First-principles data

Formula  Space group  System  Theory  Electronic DOS in a window of about ±0.4 eV centered on the Fermi energy [states/eV per atom]
V$_{12}$Ga$_3$Sn  Pmmm, No. 47  -  r2SCAN+SOC  1.281
RuNi$_4$Al$_5$  P4/m, No. 83  neutral Ru antisite on the Ni site, calculated in a cell of 30 atoms  HSEsol  0.316
MoVS4  C2/m  -  r2SCAN+D3(BJ)  0.490
MgPt3  Pm-3m  neutral Mg vacancy, 32-atom cell  r²SCAN  0.763